Calculations on a-As–Sb–Se (13 at.% As, 31 at.% Sb and 56 at.% Se) with r²SCAN+rVV10 (remark: a learned potential made the glass; its conductivities tend to be high) yield a Cahill-Pohl lower limit to the thermal conductivity at 300 K of 0.26 W/m·K, a Cahill–Pohl κ_min in the high-temperature limit of 0.27 W/m·K, a P-wave velocity VP of 2.23 km/s and a shear wave speed of 1.21 km/s. With r²SCAN+rVV10, we obtain for a-B0.58Ge0.18Si0.18Zn0.06Ox (remark: a learned potential made the glass; the cells have voids) a Cahill-Pohl lower limit to the thermal conductivity at 300 K of 0.78 W/m·K, a Cahill–Pohl κ_min in the high-temperature limit of 0.83 W/m·K, a P-wave velocity VP of 4.00 km/s and a shear wave speed of 2.33 km/s. With r2SCAN meta-GGA, we obtain for a-Al0.74Sr0.26Ox (remark: a learned potential made the glass) a static relative permittivity of 9.641. Calculations on a-Ge–As–Se (15 at.% Ge, 18 at.% As and 67 at.% Se) with r²SCAN with HSE06's shift (remark: a learned potential made the glass) yield a refractive index n at λ = 1550 nm of 2.585. With r²SCAN+rVV10, we obtain for a-Ge–As–Se (35 at.% Ge, 28 at.% As and 37 at.% Se) (remark: a learned potential made the glass) a harmonic cV at 100 K of 0.223 J/(g K), a harmonic cV at 150 K of 0.270 J/(g K), a harmonic cV at 200 K of 0.293 J/(g K), a harmonic cV at 250 K of 0.305 J/(g K), a harmonic cV at 300 K of 0.312 J/(g K) and a harmonic cV at 400 K of 0.320 J/(g K). Calculations on a-Mg0.36Al0.35Hf0.29Ox with r²SCAN+rVV10 (remark: a learned potential made the glass) yield a Cahill-Pohl lower limit to the thermal conductivity at 300 K of 1.1 W/m·K, a Cahill–Pohl κ_min in the high-temperature limit of 1.4 W/m·K, a P-wave velocity VP of 5.95 km/s and a shear wave speed of 3.22 km/s. Calculations on amorphous Ge61Al33Ti6 oxide with r²SCAN+rVV10 (remark: a learned potential made the glass) yield a density of 3.815 g/cm³, an elastic modulus of 80.583 GPa, an avg. CN of cations of 4.384, a mean bond distance of 1.786 angstrom and a formation energy E_f of -2.227 eV/atom. With r²SCAN+rVV10, we obtain for a-Si–As–Se (15 at.% Si, 6 at.% As and 79 at.% Se) (remark: a learned potential made the glass; this method failed its lab check; its conductivities tend to be low) a diffuson thermal conductivity (Allen-Feldman) at 300 K of 0.125 W/m·K and a thermal diffusivity a (T = 300 K) of 0.101 mm²/s. Calculations on O-site Br in amorphous tin-oxygen (33.3 at.% Sn and 66.7 at.% O) (arithmetic mean over sites) with HSE06 hybrid DFT (remark: this method failed its lab check; a learned potential made the glass; only 1 of 6 sites gave a value) yield a (+/0) level relative to the valence band maximum of 2.69 eV, a (+/0) level's depth below the conduction band minimum of -0.39 eV, a (0/-) level relative to the valence band maximum of 2.62 eV and a (0/-) level's depth below the conduction band minimum of -0.32 eV. Calculations on a-Hf0.5Ta0.5Ox with r²SCAN+rVV10 (remark: a learned potential made the glass; this method failed its lab check; its conductivities tend to be low) yield an AF thermal conductivity at 600 K of 0.931 W/m·K. Calculations on a-Ge–Sb–Se (23 at.% Ge, 11 at.% Sb and 66 at.% Se) with r²SCAN+rVV10 (remark: a learned potential made the glass; its conductivities tend to be high) yield a Cahill-Pohl lower limit to the thermal conductivity at 300 K of 0.25 W/m·K, a Cahill–Pohl κ_min in the high-temperature limit of 0.26 W/m·K, a P-wave velocity VP of 2.18 km/s and a shear wave speed of 1.18 km/s. With r2SCAN meta-GGA, we obtain for Zr–Cu–Al amorphous alloy (67 at.% Zr, 28 at.% Cu and 5 at.% Al) (remark: a learned potential made the glass) a harmonic cV at 500 K of 0.306 J/(g K) and a harmonic cV at 600 K of 0.307 J/(g K).